Compound, Symmetry, System, Functional, Remark, Formation energy E_f [eV]
PtPBr, P3m1, "neutral Br-on-Pt antisite, 27-atom cell, from the pure elements", r2SCAN, doubtful: it includes the strain energy of another functional's geometry, 1.62
ordered In0.375Al0.625N, "P3m1, no. 156", "neutral missing N atom (v_N) (site 2 of 8), relative to the pure elements, supercell of 48 atoms", MACE-MPA-0 (machine-learned potential), -, -0.14
Ba2SnTiO6, "Amm2, no. 38", "neutral interstitial Ti (Ti_i), relative to the pure elements, supercell of 30 atoms", PBEsol, doubtful: it includes the strain energy of another functional's geometry, 2.74
K3TaSb2O9, "P-3m1, no. 164", "neutral missing Sb atom (v_Sb), relative to the pure elements, supercell of 30 atoms", PBEsol, doubtful: it includes the strain energy of another functional's geometry, 13.16